isolated Zn⁰–Ba⁰ atom pair, pair energy minus the sum of the isolated-atom energies, lowest state found by scalar-relativistic ωB97M-V (remark: not checked against measurements) => interaction energy (0.7 Å apart) 776.3 eV, interaction energy (0.8 Å apart) 466.2 eV, interaction energy (0.9 Å apart) 282.8 eV, interaction energy (1 Å apart) 176.8 eV, interaction energy (1.1 Å apart) 114.7 eV, interaction energy (1.2 Å apart) 76.70 eV
a-InGaO (In:Ga = 1:1), Ga atom (neighbours O at 1.81, 1.82 and 1.86 Å; H at 1.58 Å; nearest metal Ga at 2.88 Å; 1.58 Å from the defect) at an O vacancy holding one H (charge -1; as H on metal; the missing O was bonded to 3 In and 1 Ga; nearest metals In at 2.0 Å, Ga at 2.1 Å, In at 2.2 Å, In at 2.4 Å and Ga at 3.2 Å) by LAK on r2SCAN geometries (remark: such values missed their lab check; a learned potential made the glass; it may ionize in a larger cell; metals trap two of the electrons, and in HSE06 such forms are almost never as stable as charge +1) => quadrupole coupling C_Q of ⁷¹Ga -8.8 MHz, field-gradient asymmetry η 0.41
amorphous In-Ga-Zn oxide (In:Ga:Zn = 1:3:6), Ga atom (bonded to 4 O; 3.85 Å from the defect) at an O vacancy holding two H (charge +2; as one H on metal and a hydroxyl; the missing O was bonded to 1 Ga and 3 Zn; nearest metals Ga at 1.8 Å, Zn at 2.1 Å, Zn at 2.3 Å, Zn at 2.8 Å and Zn at 3.3 Å) by HSE06 on r2SCAN geometries (remark: such values missed their lab check; a learned potential made the glass; the structure isn't a minimum in HSE06) => quadrupole coupling C_Q of ⁷¹Ga 17.5 MHz
clean Si(001)-(2×1), reaction H2O(g) → OH* + H* (dissociative adsorption; OH goes to the Si atom and H to the Ge atom) at neighbouring atoms of two dimers in one row (bare Si and bare Ge), slab model with a 2.36 nm² lateral cell by r2SCAN+rVV10 (remark: the path was followed in a higher electronic state) => length of the new O-Si bond in the product 1.65 Å, length of the new H-Ge bond in the product 1.53 Å
reaction Ru(MeCp)* → Ru* + (MeCp)* on Ru(0001) by r2SCAN+rVV10//rev-vdW-DF2 (remark: the same calculation in rev-vdW-DF2 missed its lab check; DFT didn't follow the whole path) => activation barrier from the adsorbed reactant 0.81 eV
clean GaN(10-10), band of the bend of OH bonded to Ga (one mode per cell) at the reacting site after the step H2O(g) → OH* + H* (at two bonded surface atoms (bare Ga and bare N)), computational cell 1.3 nm² in area by PBEsol (remark: not checked against measurements; the product may have lower forms) => infrared intensity (per cell, field normal to the surface) 45 km/mol
reaction AlH(N(CH3)2)2* → AlH(N(CH3)2)* + N(CH3)2* on Al/Ni-terminated NiAl(110) by rev-vdW-DF2 (remark: this method missed its lab check) => activation barrier from the adsorbed reactant 1.18 eV, energy of the transition state relative to the gas-phase reactant -1.49 eV
2H-molybdenum(IV) telluride, arsenic substitutional on molybdenum by DD-RSH-CAM => distance from the As atom to its nearest neighbour, Te (charge -2) 2.71 Å, displacement of the As atom from the lattice site (charge -2) 0.85 Å
hydroxylated monoclinic HfO$_{2}$($\bar{1}$11) surface (2.3 terminal OH/nm², 2.3 bridging OH/nm²), C atom (in C2H3O2; bonded to 3 H and C) of reacted acetic acid (split into C2H3O2 (on Hf) and H (on O)), surface coverage 0.76 nm⁻² by PBEsol ΔSCF on r2SCAN+rVV10 geometries (remark: its lab check passed, but had no case like this; other products may be lower) => core-level C 1s binding energy (from the vacuum level of the adsorbate-free surface, calibrated to one measured line) 290.65 eV
the gas-phase reaction BCl2(NHEt) → BCl2(NH2) + C2H4 by PBE0-D3(BJ) => magnitude of the transition state's imaginary frequency 1954 cm-1, C-H distance in the transition state (breaking bond) 1.316 Å, N-C distance in the transition state (breaking bond) 2.137 Å, N-H distance in the transition state (forming bond) 1.490 Å
clean mixed-dimer InP(001)-(2×4) surface, neutral Zn atom on In's site, slab model with a 2.77 nm² lateral cell by r2SCAN+rVV10 => mean length of the Zn atom's bonds to the host (in the top atomic layer) 2.59 Å, mean length of the Zn atom's bonds to the host (in the second atomic layer (a fourfold site next to two cations)) 2.55 Å, mean length of the Zn atom's bonds to the host (in the second atomic layer (a threefold site next to one cation)) 2.46 Å, mean length of the Zn atom's bonds to the host (in the fourth atomic layer) 2.42 Å, mean length of the Zn atom's bonds to the host (in the sixth atomic layer) 2.39 Å
HfZrO4 (P21), Cu on Zr's site, an ordered alloy by r2SCAN => distance from the Cu atom to its nearest neighbour, O (charge -1) 1.97 Å, displacement of the Cu atom from the lattice site (charge -1) 0.30 Å, distance from the Cu atom to its nearest neighbour, O (charge -3) 1.90 Å, displacement of the Cu atom from the lattice site (charge -3) 0.96 Å
YAlGe (Cmcm), r2SCAN structure, axes a < c < b by r2SCAN with spin–orbit coupling + Boltzmann transport with a constant relaxation time (remark: the same calculation in r2SCAN missed its lab check on Hall coefficients for a constant mean free path; a component's sign depends on the scattering that is assumed; so anisotropic that a polycrystal's value can lie far from the mean) => ordinary weak-field Hall coefficient at 295 K (negative if electron-like) (field along a) -1.04 ×10⁻¹⁰ m³/C, ordinary weak-field Hall coefficient at 295 K (negative if electron-like) (field along b) -3.86 ×10⁻¹⁰ m³/C, ordinary weak-field Hall coefficient at 295 K (negative if electron-like) (field along c) 7.01 ×10⁻¹⁰ m³/C, ordinary weak-field Hall coefficient at 295 K (negative if electron-like) (averaged over directions) 0.704 ×10⁻¹⁰ m³/C
ferroelectric o-phase (Pca21) ZrO$_{2}$ (001) layer between two grounded Ag (111) contacts, 8 cation planes thick, fcc Ag strained to fit the film, abrupt single-domain model, polarization counted from cubic fluorite, planes counted from the interface that the polarization points away from by r2SCAN+rVV10 (remark: not checked against measurements; the electrode is strained by up to 5.3%) => mean cation Bader charge in cation plane 1 2.60 e, mean cation Bader charge in cation plane 2 2.67 e, mean cation Bader charge in cation plane 3 2.68 e, mean cation Bader charge in cation plane 4 2.68 e, mean cation Bader charge in cation plane 5 2.68 e, mean cation Bader charge in cation plane 6 2.69 e
CH3CO adsorbed on Ir(111) precovered with 15.5 Zn per nm², 1.03 nm² cell by r2SCAN+rVV10//rev-vdW-DF2 (remark: the same calculation in rev-vdW-DF2 missed its lab check on clean surfaces) => formation energy (against CH4(g), H2O(g) and H2(g)) 2.93 eV, change in adsorption energy from the clean surface (positive if weaker) 1.56 eV
amorphous InGaZnO$_{4}$ surface with OH at an areal density of 6.9 nm⁻², N atom (in C8H25N4Sn; bonded to 2 C and Sn; one of 2 alike) of reacted Sn(NMe2)4 (turned into C8H25N4Sn (with H from the slab, on Ga and O)), surface coverage 0.86 nm⁻² by HSE06 ΔSCF on r2SCAN+rVV10 geometries (remark: its lab check passed, but had no case like this; one small patch, and a learned potential made the glass; the surface is metastable, as it has a lower form; other products may be lower) => core-level N 1s binding energy (from the vacuum level of the adsorbate-free surface, calibrated to one measured line) 403.40 eV